vdW-DF3-opt2 gives the CoNi<sub>2</sub>Al<sub>4</sub> (100) surface (space group C2/m) (t<sub>film</sub> = 4.4 Å) (remark: doubtful: the k-mesh, or the interpolation on it, may be too coarse) a work function of 4.40 eV.
GGA-PBEsol predicts that the Au<sub>2</sub>SnSb (11-20) surface (space group R-3m) (t<sub>film</sub> = 14.2 Å) has a work function of 4.59 eV.
optB88-vdW gives a (0001) film of Ir2In3 (about 11 Å thick, with Ga for the outermost In) a work function of 5.03 eV.
HISS predicts that the (100) surface of NiAgCu2 (space group I4/mmm) (7.5 Å film) has a work function of 4.45 eV.
r²SCAN gives the Nb<sub>2</sub>MoCo (110) surface (space group P4/mmm) (t<sub>film</sub> = 4.5 Å) (remark: doubtful) a work function of 4.37 eV.
GGA-PBEsol gives the TaNbCo (110) surface (space group Fmmm) (t<sub>film</sub> = 4.3 Å) a work function of 4.19 eV.
r2SCAN+D3(BJ) predicts that the In<sub>2</sub>PSb (10-10) surface (space group P-3m1) (t<sub>film</sub> = 3.4 Å) has a work function of 4.60 eV.
r²SCAN gives the BaIrRhB<sub>2</sub> (100) surface (space group I-4m2) (t<sub>film</sub> = 5.8 Å) a work function of 3.79 eV.